Calculations on rhombohedral strontium hafnium sulfide (SrHfS3) (R-3) with vdW-DF2 yield a hole mass (harmonic mean over directions) of 0.633 m_e.
Calculations on orthorhombic C2N2S3 (Pnma) (at 6 gigapascals) with rev-vdW-DF2 yield a hole mass (harmonic mean over directions) of 1.872 m_e.
Calculations on rocksalt calcium sulphide with GGA-PBEsol yield a hole mass (harmonic mean over directions) of 0.477 m_e.
Calculations on monoclinic Mg2Sn2P3As (C2) with GLLB-SC yield a hole mass (harmonic mean over directions) of 0.343 m_e.